Calculated properties

| Crystal | Space group | System | Functional | Remark | Result |
|---|---|---|---|---|---|
| wet-etch reaction in which aqueous HF₂⁻ breaks the Si-Si bond of silicon modeled as a Si(OH)₃-SiF₃ cluster | - | explicit solvation by 3 further H2O, 1 mol dm⁻³ etchant, by an associative mechanism | ωB97M-V/C-PCM//B3LYP-D4 | this method missed its lab check | G(reactant complex) − G(separated reactants) at 25 °C 0.8 kJ mol⁻¹; Gibbs energy of activation Δ‡G for TS1 measured from the isolated reactants (formation of the Si-F bond, 25 °C) 22.9 kJ mol⁻¹; Gibbs free energy of the first intermediate (adduct) relative to the separated reactants at 25 °C -5.4 kJ mol⁻¹; ΔG_TS2 (Si-Si breaking, T = 25 °C, relative to the free reactants) 9.1 kJ mol⁻¹; G(INT2) − G(separated reactants) at 25 °C (bond broken, new group on the center) -24.4 kJ mol⁻¹; Gibbs energy ΔG at 25 °C of the third TS referenced to the separated reactants (Si–O bond formation accompanied by 2 hydrogen transfers) -12.3 kJ mol⁻¹ |
| zinc blende AlN with Mg on 6.25% of the cation sites and W on 2.08% of the cation sites | - | stress-free, one quasi-random Al44Mg3WN48 cell | r²SCAN+rVV10 | - | effective coordination number around Al 4.0; mean bond length of aluminum atoms 1.891 Å; effective coordination number around Mg 3.9; mean bond length of magnesium atoms 2.034 Å; effective coordination number around W 4.0; mean bond length of tungsten atoms 1.865 Å |
| a-InGaZnO (In:Ga:Zn = 1:2:1) | - | Zn atom (bonded to 4 O; to 5 O without the defect; 2.51 Å from the defect) at an O vacancy with one H 3.9 Å away (charge -1; as H on metal; the missing O was bonded to 1 In, 2 Ga and 1 Zn; the metals nearest to the vacant site are Ga at 1.8 Å, In at 2.0 Å, In at 2.2 Å, Zn at 2.5 Å and In at 3.2 Å) | r²SCAN | such values missed their lab check; a learned potential made the glass; the structure isn't a minimum in HSE06; metals trap two of the electrons, and in HSE06 such forms are almost never as stable as charge +1 | ⁶⁷Zn quadrupolar coupling constant C_Q 20.8 MHz; electric field gradient asymmetry parameter 0.46 |
| pristine bixbyite Y₂O₃(111) surface | - | ligand transfer O* + CF4 → O-CF3* + F*, which hands F to a top Y atom (originally bonded to 5 O), simulation cell with a 1.94 nm² cross-section parallel to the surface | rev-vdW-DF2//r²SCAN+rVV10 | not checked against measurements | ΔE_ads before reaction (negative if bound) -0.28 eV |
| gas-phase ligand-exchange reaction ScBr₃ + SiH₂Cl₂ → ScHBr₂ + SiHBrCl₂ | - | - | ωB97X-D3(BJ) | - | ΔS_rxn at 298 K and 1 bar 19.8 J/(mol K); zero-point energy correction to the reaction enthalpy -7.3 kJ mol⁻¹ |
| diamond(111), with one H on each top C atom, after replacing 13.7 H per nm² by F | - | removal of one surface atom as CF(g), simulation cell with a 0.88 nm² cross-section parallel to the surface | rev-vdW-DF2//r²SCAN+rVV10 | not checked against measurements; an upper bound | removal energy at the easiest site found, with any ligands taken from the surface 9.23 eV |
| gas-phase ligand-exchange reaction WO₂Cl₂ + SiH(CH₃)₃ → WH(O)₂Cl + SiCl(CH₃)₃ | - | - | transition-state theory with Eckart tunneling on ωB97M-V//ωB97X-D3(BJ) | not checked against measurements | log₁₀ of the rate coefficient in cm³ molecule⁻¹ s⁻¹ at 100 °C in the high-pressure limit -25.4; log₁₀ of the rate coefficient in cm³ molecule⁻¹ s⁻¹ at 200 °C in the high-pressure limit -23.2; log₁₀ of the rate coefficient in cm³ molecule⁻¹ s⁻¹ at 300 °C in the high-pressure limit -21.8; log₁₀ of the rate coefficient in cm³ molecule⁻¹ s⁻¹ at 400 °C in the high-pressure limit -20.7 |
| zircon-type ZrSiO₄ | - | P_Si-V_Zr complex, charge 0, spin 1/2, about C1 symmetry, nucleus: Zr with 8 O at 2.12 to 2.28 Å, 4.22 Å from the atom with the most spin | r²SCAN on HSE06 geometries | this charge is never the stable one; the isotropic part is numerically unsure by about 3 MHz; the isotropic part lacks core polarization; in a test radical the isotropic part was over 25% off the all-electron value | isotropic ⁹¹Zr HFCC 0.69 MHz |
| α-cristobalite SiO₂(101) surface with 4.9 single silanol groups per nm² | - | C atom (in C9H17N2O3Ti; bonded to H and 2 C; C-C 1.34 to 1.47 Å) of the adsorbed product of the step O-Ti(C5H5)(NMe2)2* + O3 → O-Ti(NMe2)2(C5H5O3)* (earlier: TiCp(NMe2)3 binds at O-H and loses NMe2 as HNMe2), at a coverage of 0.61/nm² | HSE06 ΔSCF on r²SCAN+rVV10 geometries | its lab check passed, but had no case like this; the product may have lower forms | C 1s BE (vs. E_vac of the adsorbate-free surface, one-point calibration to experiment) 290.53 eV |
| bare (1̄11) surface of monoclinic HfO₂ | - | N atom (in C4H12HfN2; bonded to 2 C and Hf) of the adsorbed product of the step Hf(NMe2)3* → Hf(NMe2)2* + NMe2* (earlier: Hf(NMe2)4 dissociates at its bond to NMe2), at a coverage of 0.76/nm² | HSE06 ΔSCF on r²SCAN+rVV10 geometries | its lab check passed, but had no case like this; the product may have lower forms | N 1s BE (vs. E_vac of the adsorbate-free surface, one-point calibration to experiment) 402.77 eV |
| clean (110) surface of tantalum | - | Si atom (in SiH; bonded to H, and to 4 Ta of the surface) of reacted SiH2I2 (split into SiH (on Ta), H (on Ta) and 2 × I (on Ta)), at a coverage of 0.81/nm² | r²SCAN+rVV10 | other products may be lower | Si-H bond distance 1.50 Å; shortest adsorbate–surface Si–Ta distance 2.50 Å; maximum bond length r_max(Si–Ta_surf) 2.90 Å; height along the surface normal, measured from the adsorbate-free slab's topmost heavy atom 1.8 Å |
| acetylacetone (enol) adsorbed on bare β-Si3N4(10-10) | - | coverage 0.76 per nm², reacted: split into C5H7O2 (on Si) and H (on N), 1 O-H bond opened | HSE06-D3//r²SCAN+rVV10 | not checked against measurements; other products may be lower | reactive adsorption energy from the gas (negative if exothermic) -5.94 eV |
| second intermediate in the aqueous cleavage of the Si-N bond of SiF₃-NHSi(NH₂)₃ (a cluster model of silicon nitride) by F⁻ | - | 3 further explicit waters, etchant at 1 mol/L, associative path; at this point: adduct | B3LYP-D4/C-PCM | - | length of the Si–N bond to the leaving group 1.815 Å; internuclear separation R(Si–O) of the new bond 2.005 Å; angle subtended at the central atom by the added group and the leaving group 89 ° |
| Mo((CH₃)₃CN)2(N(CH₃)₂)2* → Mo((CH₃)₃CN)2(CH₃NCH₂)(N(CH₃)₂)* + H* on Mo(110) with 4.6 CN/nm² preadsorbed | - | 1.75 nm² of surface per periodic cell | optB88-vdW//rev-vdW-DF2 | this method puts whole depositions too far uphill; the surface itself rearranges; the layer rearranges into a higher form than its reference, and a lower one may exist | energy of reaction with all species adsorbed separately -0.42 eV |
| Al on Si's site near the interface of SiO2 on the polar faces of Al0.25Ga0.75N | - | 1.9 Å into the amorphous SiO2 from interface 2, the N face, (000-1), of Al0.25Ga0.75N against SiO2, at a site bonded to 1 N + 3 O | TASK | one site in one model; includes a wider rearrangement of the stack; involves a charge at which the stack's own anions bond to each other; the same calculation in HSE06 missed its lab check | effective correlation energy U_eff at charge state 0 0.83 eV |
| 3C-SiC | - | point defect Siᵢ, M_tot = 1 μ_B at q = +1, M_tot = 0 μ_B at q = 0 | HSE06 | one charge is never the lowest (negative U); such values missed their lab check | emission bandwidth at 0 K for electron capture by a center of charge +1 0.33 eV; emission linewidth at 0 K for hole capture by the 0 charge state 0.34 eV |
| near-interface Sn_In plus F in an a-HfO₂/a-In₂O₃ stack | - | z = 0.3 Å into amorphous In₂O₃, with z = 0 at interface 1 | HSE06 | one site in one model; includes a wider rearrangement of the stack; not checked against measurements | binding energy of F relative to a free F atom (positive if bound), Fermi level at the VBM of amorphous In₂O₃ 3.55 eV; dissociation energy for release of a free F atom, E_F at midgap of a-In₂O₃ 2.53 eV |
| GaN | - | Sc_Ga-Si_Ga complex, charge +1, C1 symmetry, local vibrational mode: the 5th highest of 7, in a phonon gap | r²SCAN | its lab check passed, but had no case like this | change in harmonic wavenumber when the defect's silicon-28 atom is replaced by silicon-30 -5.5 1/cm |
| IrCl₃ adsorbed on CO-precovered Ir(111) with 7.8 CO per nm² | - | 1.03 nm² of surface per periodic cell | optB88-vdW//rev-vdW-DF2 | the same calculation in rev-vdW-DF2 missed its lab check on clean surfaces; the layer rearranges into a higher form than its reference, and a lower one may exist | E_ads (negative if bound) -3.29 eV |
| (111) face of bare nickel | - | ordered monolayer of the sulfonic acid C4H10O3S (R-SO3H → RSO3* + ½ H2, R = butyl), 3.85 molecules per square nanometre, with 1 in the computational cell | BEEF-vdW on rev-vdW-DF2 geometries | this kind of calculation missed its lab check; such changes were mostly too negative | work function shift relative to the uncoated surface -0.29 eV |
| reaction SiF₃-OAl(OH)₂(H₂O) + OH⁻ (aqueous Si–O cleavage, Al silicate cluster model) | - | explicit solvation by 3 further H2O, 1 mol dm⁻³ etchant, by an associative mechanism | LC-ωPBE-D3(BJ)/SMD//B3LYP-D4 | this method missed its lab check; includes the metal's uptake of water; the metal may hold too few waters; forms with a further bridge, which can be much lower, were left out | Gibbs energy of the third reaction intermediate (adduct) minus the summed Gibbs energies of the individual reactants at 25 °C -66.8 kJ mol⁻¹; Gibbs free energy of the product complex relative to the separated reactants at 25 °C -60.8 kJ mol⁻¹ |
| CH3CH2CH adsorbed on Mo/Si-terminated tetragonal MoSi2(110) | - | - | rev-vdW-DF2 | - | smallest bond length between C of the adsorbate and Si of the surface 1.94 Å; smallest bond length between C of the adsorbate and Mo of the surface 2.43 Å; smallest bond length between H of the adsorbate and Mo of the surface 1.95 Å; longest C-H bond length in the adsorbate 1.20 Å; C–C bond length in the adsorbate 1.53 Å |
| HfZrO4 | Pc | Al on Hf's site next to W on Hf's site, polar orthorhombic phase, Hf and Zr in alternate (001) planes, charge 0, spin 1/2, about C1 symmetry, nucleus: W with 7 O at 1.89 to 2.29 Å, part of the defect and with the most spin | PBEsol on HSE06 geometries | transition-metal guests' couplings missed their lab check; the orbital term is left out, and may be large; the isotropic part lacks core polarization | anisotropic ¹⁸³W hyperfine coupling constant b (A∥ = a + 2b) -33.8 MHz |
| AlN | - | Ge_Al-V_N complex, total spin moment of 0 μB in the 0 charge state and 1 μB in the -1 charge state, with a metastable structure in the 0 charge state | DD-r²SCAN | one charge is never the lowest (negative U); such values missed their lab check | energy released on relaxing charge state 0 from the equilibrium geometry of charge state -1 to its own 0.82 eV; S_HR in charge state 0, from the geometry of charge state -1 15; ħω_eff, charge state q = 0, along the 0/-1 configuration coordinate 46 meV; energy released on relaxing charge state -1 from the equilibrium geometry of charge state 0 to its own 0.82 eV; S_HR in charge state -1, from the geometry of charge state 0 15; ħω_eff, charge state q = -1, along the 0/-1 configuration coordinate 47 meV |
| atomic O on the stepped Rh(211) surface | - | 1.4 O atoms/nm², most stable site | r²SCAN+rVV10 on rescaled rev-vdW-DF2 geometries | the same calculation in rev-vdW-DF2 missed its lab check on pure metals; the slab may have a lower magnetic state | ΔE_ads for H₂O(g) + * → O* + H₂(g) (negative if exothermic) -0.04 eV |
| the reaction Al(C2H5)2(dmap)* → Al(C2H5)(dmap)* + C2H5* on Al/Cu-terminated θ-CuAl2(101) | - | dmap: 1-dimethylamino-2-propoxide | r²SCAN+rVV10//rev-vdW-DF2 | the same calculation in rev-vdW-DF2 missed its lab check | activation energy (E_a) relative to the adsorbed reactant state 0.60 eV; transition-state energy referenced to the vapor-phase reactant -1.18 eV |
| reaction in water in which the HO₂⁻ anion oxidizes the Si–H bond of SiH₂(OH)-H | - | stepwise oxidation mechanism, 3 additional explicit waters, etchant concentration 1 mol/L | DLPNO-CCSD(T)/CBS//B3LYP-D4 plus ωB97M-V/SMD solvation | this method missed its lab check | Δ‡G at 25 °C (greatest increase from the reactants or any preceding local minimum) 51.3 kJ mol⁻¹; log10 of the Eyring rate constant per bond (s⁻¹) at 25 °C and 1 M etchant 3.8 |
| fifth transition state in the aqueous cleavage of the Ge-O bond of GeF3-OSi(OH)3 (a cluster model of a silicate of Ge) by HF with H3O⁺ | - | 3 further explicit waters, etchant at 1 mol/L, its parts already together, associative path; at this point: Ge-O breaks | B3LYP-D4/C-PCM | - | length of the Ge–O bond to the leaving group 2.939 Å; magnitude of the unstable-mode frequency 58 1/cm |
| near-interface O interstitial at SiO₂ on GaN(11̄00) | - | 5.4 Å into the GaN from interface 1, bonded to 4 Ga at charge +2, bonded to 1 Ga + 1 N at charge 0 | HISS | one site in one model; includes a wider rearrangement of the stack; the defect moves or rebonds away from this site; the same calculation in HSE06 missed its lab check | effective correlation energy U_eff at charge state +1 0.17 eV |
| near-interface V_O in a HfO₂/SiO₂/Si(110) heterostructure | - | interface 2 (first one between SiO₂ and HfO₂), 0.3 Å into a-SiO₂, site with bonds to 1 Hf and 1 Si | HSE06 | one site in one model; one charge is only metastable; includes a wider rearrangement of the stack; not converged with the cell's size; this method missed its lab check | energy of the +2/0 charge transition level above the valence-band maximum of silicon 1.24 eV; CTL (+2/0) depth below the Si CBM -0.12 eV; (+2/0) charge transition level above the VBM of amorphous SiO₂ 4.95 eV; separation between the amorphous SiO₂ conduction-band edge and the +2/0 trap level, E_C − E_t 2.52 eV; (+2/0) charge transition level above the VBM of amorphous HfO₂ 4.10 eV; separation between the amorphous HfO₂ conduction-band edge and the +2/0 trap level, E_C − E_t 1.46 eV |
| C at an interstitial site near the interface between (11̄00)-oriented 4H-SiC and its SiO₂ overlayer | - | 2.4 Å into 4H-SiC from interface 1, bonded to 1 C + 2 Si at charge +2 and to 1 C + 3 Si at charge -2 | TASK | one site in one model; shallow levels aren't counted; the defect moves or rebonds away from this site; its depth differs with its charge | equilibrium defect charge at E_F − E_V = 0, referenced to the 4H-SiC valence band 2 e; equilibrium defect charge with E_F aligned to the bottom of the conduction band of 4H-SiC -2 e |
| gas-phase reaction of SnCl₄ with CH₃CH(CH₃)OH to form Sn(CH₃CH(CH₃)O)Cl₃ by proton transfer and HCl elimination | - | - | transition-state theory with Eckart tunneling on CCSD(T)//ωB97X-D3(BJ) | the same calculation in ωB97M-V missed its lab check on rates; its basis overbinds saddles with such heavy atoms, so the barrier is probably too low | log₁₀ of the rate coefficient in cm³ molecule⁻¹ s⁻¹ at 100 °C in the high-pressure limit -20.4; log₁₀ of the rate coefficient in cm³ molecule⁻¹ s⁻¹ at 200 °C in the high-pressure limit -19.3; log₁₀ of the rate coefficient in cm³ molecule⁻¹ s⁻¹ at 300 °C in the high-pressure limit -18.5; log₁₀ of the rate coefficient in cm³ molecule⁻¹ s⁻¹ at 400 °C in the high-pressure limit -18.0 |